DFT results

[harmonic transition-state theory on rev-vdW-DF2] the reaction CHNH* → HCN* + H* on Al/Cu-terminated θ-CuAl2(101) (remark: this method missed its lab check on barriers): log10 of the forward rate constant in s⁻¹ (200 °C) = 1.1, log10 of the forward rate constant in s⁻¹ (300 °C) = 3.2, log10 of the forward rate constant in s⁻¹ (400 °C) = 4.7, log10 of the backward rate constant in s⁻¹ (300 °C, per site at unit coverages) = 2.5
[HISS] interstitial H near the HfSiO4/Si(001) interface, 0.2 Å into the amorphous HfSiO4 from interface 2, the lower (001) face of Si against HfSiO4, bonded to 1 O at charge +1, bonded to 1 Si at charge -1, Fermi level at the VBM of Si, against H2 molecules (remark: one site in one model; its depth differs with its charge; not checked against measurements): formation energy (charge +1) = -0.19 eV
[r2SCAN] nickel interstitial in amorphous Ta2O5, q = +1, average of the lowest-energy sites of the cells (remark: this method missed its lab check; a learned potential made the glass): distance from Ni to its nearest atom = 1.91 Å
[HSE06 ΔSCF on r2SCAN+rVV10 geometries] H/Ge(111) (1 ML, one H on each top Ge), Hf atom (in C6H18HfN3; bonded to 3 N, and to Ge of the surface) of the adsorbed product of the step Ge-H* + Hf(NMe2)4 → Ge-Hf(NMe2)3* + HNMe2, adsorbed at a surface density of 0.80 × 10¹⁴ per cm² (remark: not checked against measurements; the product may have lower forms; less sure, as electrons probably drifted into a level that the hole pulls down; less sure for a transition metal in a compound): core-level Hf 4f7/2 binding-energy shift (relative to Hf bonded to 4 N in gaseous Hf(NMe2)4) = -0.05 eV
[harmonic transition-state theory on r2SCAN+rVV10//rev-vdW-DF2] surface reaction CH3C(CH)O_ads → CH3C(C)O_ads + H_ads on single-crystal Pt(111) (remark: the same calculation in rev-vdW-DF2 missed its lab check on barriers): log10 of the forward rate constant in s⁻¹ (200 °C) = 7.3, log10 of the forward rate constant in s⁻¹ (300 °C) = 8.5, log10 of the forward rate constant in s⁻¹ (400 °C) = 9.3, log10 of the backward rate constant in s⁻¹ (300 °C, per site at unit coverages) = 4.4
[r2SCAN+rVV10] wurtzite ZnO with Li on 25% of the cation sites and In on 25% of the cation sites, stress-free, one quasi-random Zn24Li12In12O48 cell, uniform polarization reversal through the layered hexagonal structure: volume per cation site (at the transition state) = 23.56 Å³, c/a ratio (at the transition state) = 1.284, calculated band gap (at the transition state) = 0.69 eV
[r2SCAN with a full core hole] amorphous 2:3:1 indium-gallium-zinc oxide, O atom (neighbours Ga at 1.86 Å (which has 4 O), In at 2.08 Å (5 O), In at 2.09 Å (6 O)), quenched, defect-free, sample ID 5, 1 eV broadening applied, energy calibrant: measured ZnO peak (remark: not checked against measurements; a learned potential made the glass): peak cross-section of the O K-edge absorption (1st of 3 peaks) = 0.83 Mb, peak cross-section of the O K-edge absorption (2nd of 3 peaks) = 0.90 Mb, peak cross-section of the O K-edge absorption (3rd of 3 peaks) = 0.43 Mb
[r2SCAN on r2SCAN+rVV10 geometries] pristine W(110), surface W atom (bonded to 10 W, and to Cl of the adsorbate; level with the adsorbate-free surface's top heavy atom; one of 6 alike) beside the adsorbed product of the step TiCl3* → TiCl2* + Cl* (earlier: TiCl4 dissociates at its bond to Cl), adsorbed at a surface density of 0.88 × 10¹⁴ per cm² (remark: the product may have lower forms): Bader charge of W (ground state) = 0.14 e, Bader charge of W (with the core hole, counting its charge) = -0.42 e, range of the initial-state W 4f7/2 shifts over the like atoms (highest less lowest) = 0.08 eV
[one-shot HSE06 on r2SCAN+rVV10 orbitals and geometries] a free-standing (101) film of 6 cation layers cut from tetragonal (P42/nmc) Hf0.5Zr0.5O2, indexed on a 3.6 × 3.6 × 5.2 Å cell, Hf and Zr in alternate planes, bare, doped with 1 Ba for Hf and 1 O vacancy per 45 Å² cell, dopants in the outermost cation layer (remark: the same calculation in r2SCAN+rVV10 missed its lab check; the doped film is only metastable; includes the doped film's leaving its phase with the dopants in the middle): segregation energy from the film's middle (negative if favorable) = -1.825 eV per Ba
[PBEsol on HSE06 geometries] cubic yttrium oxide (space group Ia-3, #206), (Ge_Y + H_i) complex, charge +1, spin 1/2, on the Y site with 6 O at a mean 2.28 Å, about C1 symmetry, nucleus: O with 1 Ge at 1.82 Å and 3 Y at 2.32 to 2.47 Å, 1.82 Å from the atom with the most spin (remark: this charge is never the stable one): isotropic ¹⁷O hyperfine coupling a = -39.0 MHz, axial ¹⁷O hyperfine coupling b (A∥ = a + 2b) = -13.5 MHz, quadrupole coupling eQVzz/h of ¹⁷O = -4.48 MHz, net spin on the atom (in its Voronoi cell) = 0.085 electrons
[r2SCAN] Re grain-boundary diffusion in fcc Ir along the Σ5 (310)[001] symmetric tilt boundary (remark: this method missed its lab check): energy of the substitutional Re above the most stable state of Re there = 0.00 eV, energy of the pair of substitutional Re and a vacancy on Ir sites above the most stable state of Re there = 1.43 eV, energy of the Re interstitial or interstitialcy above the most stable state of Re there = 1.89 eV
[RPBE] single nickel atom on the (111) face of palladium (remark: the same calculation in r2SCAN+rVV10 missed its lab check on barriers; the slab's magnetism may be an artefact): hopping diffusion barrier in the easiest direction = 0.134 eV
[DD-r2SCAN] bixbyite indium oxide, Ir_In defect, In site surrounded by 6 O atoms averaging 2.18 Å away, m_tot(q = +2) = 2 μB, m_tot(q = +1) = 1 μB: transition level above valence band (+2/+1) = 1.58 eV, transition level below conduction band (+2/+1) = 1.94 eV
[HSE06] Mg3CdTe4 (space group P-43m), interstitial Na, an ordered alloy: distance from the Na atom to its nearest neighbour, Cd (charge +1) = 3.00 Å
[HSE06 ΔSCF on r2SCAN+rVV10 geometries] bare β-Si3N4(0001), C atom (in C6H18N3Ti; bonded to 3 H and N; one of 6 alike) of reacted Ti(NMe2)4 (split into C6H18N3Ti (on N and Si) and C2H6N (on Si)), coverage 0.67 per nm² (remark: its lab check passed, but had no case like this; the surface is metastable, as it has a lower form; other products may be lower): core-level C 1s binding energy (from the vacuum level of the adsorbate-free surface, calibrated to one measured line) = 291.13 eV
[HSE06] β-gallium oxide, (C_O + Mg_Ga) complex, charge +2, spin 1/2, on the O site with 3 Ga at a mean 1.91 Å and the Ga site with 6 O at a mean 2.00 Å, about C1 symmetry, nucleus: Ga with 3 O at 1.81 to 1.86 Å and 1 C at 2.01 Å, 2.01 Å from the atom with the most spin (remark: the isotropic part lacks core polarization): principal ⁶⁹Ga hyperfine value (smallest in size) = 42.5 MHz, principal ⁶⁹Ga hyperfine value (middle in size) = 52.4 MHz, principal ⁶⁹Ga hyperfine value (largest in size) = 93.4 MHz
[PBE0-D3(BJ) on r2SCAN+rVV10 geometries] amorphous silicon oxycarbide with 9% C and no H (modelled as Si42C10O64), reaction Si-C + H2S → Si-SH + H-C of one molecule with one Si-C bond, at one 2.05 Å bond picked for a low transition state, with the attacked Si bonded to 2 O and 2 C, and the leaving C to 4 Si at angles of 100°, 101° and 113° to the bond (remark: the same calculation in r2SCAN+rVV10 missed its lab check on reaction energies; the glass is a bond-switching model): reaction energy (from the free gas and the empty glass, negative if favourable) = 0.08 eV
[ωB97M-V/C-PCM//B3LYP-D4] HF-mediated Al–N bond scission in the AlN model cluster AlCl2(H2O)-NHAl(OH)2(H2O) in water, microsolvated by 3 extra waters, 1 mol/L etchant, metal binds the entering ligand first (remark: this method missed its lab check; the metal has fewer neighbors than in many solids, so may react far more easily than its film; the metal may hold too few waters; ωB97M-V's barriers on metals are below measured ones; forms with a further bridge, which can be much lower, were left out): Gibbs energy barrier at 25 °C (largest rise from the reactants or any minimum reached first) = 57.7 kJ/mol, log10 of the Eyring rate per bond in s⁻¹ (25 °C, 1 mol/L of etchant) = 2.7
[ωB97M-V//ωB97X-D3(BJ)] protonolysis reaction TaI5 + HN(CH3)2 → Ta(N(CH3)2)I4 + HI in the gas phase (remark: this method missed its lab check on activation energies; part of the path wasn't followed, so the barrier may be higher): transition-state enthalpy at 298 K (relative to the separated reactants, singlet path, step 2 of 2) = 8.3 kJ/mol
[r2SCAN+rVV10] a bilayer of GaSe-type GaInS2 (S-Ga-In-S from the bottom) on GaSe in AbbA CaaC stacking, sites lettered from the bottom, anions in capitals, strained to a common lattice (remark: not checked against measurements): energy relative to AbbA BccB stacking = 0.72 meV per unit cell, interlayer spacing between the facing atomic planes = 3.224 Å, electrostatic potential step (vacuum above minus below) = -390.9 mV, interlayer shear mode of rigid layers = 14.1 cm-1, interlayer breathing mode of rigid layers = 26.0 cm-1, electron transfer from the lower layer to the upper = 0.09 ×10¹² cm⁻²
[ωB97X-D3(BJ)] the gas-phase ligand exchange RhCl3 + SiH2I2 → RhCl2I + SiH2ClI: Si-I distance (reacting bond in the second reactant) = 2.41 Å, Si-I Mayer bond order (reacting bond in the second reactant) = 1.18, Hirshfeld charge on the Si in the second reactant = 0.24 e
[HSE06] O interstitial in low-density amorphous InGaZnO4 (5.53 g/cm³), at a site where it rests at charge 0 as a peroxide ion, with O bonded to Zn at 2.00 Å, In at 2.16 Å, and O bonded to Zn at 2.06 Å, Zn at 2.11 Å, In at 2.28 Å, Fermi level at the conduction band minimum, against ½O2 (remark: a learned potential made the glass; not checked against measurements, and a related check on crystals missed; one site in one model): formation energy (charge 0) = 0.78 eV
[LDA] Ca-site co-substituted CaTiO3 perovskite (1 Bi + 1 Li, 8-f.u. cell), lowest in energy of the configurations tested, no applied stress, space group Pm, referred to pseudocubic axes a ≤ b ≤ c (remark: not checked against measurements; the perovskite cell's tilts and polarity may come from its cation order): mean bond angle at the anions that join octahedra = 152.1 degrees, largest deviation of a cell angle from 90° = 1.4 degrees
[r2SCAN on HSE06 geometries] α-quartz silica, (Sn_Si + Na_i) complex, charge 0, spin 1/2, about C1 symmetry, nucleus: O with 2 Si at 1.61 to 1.62 Å, 3.46 Å from the atom with the most spin: quadrupole coupling eQVzz/h of ¹⁷O = -5.17 MHz, net spin on the atom (in its Voronoi cell) = 0.033 electrons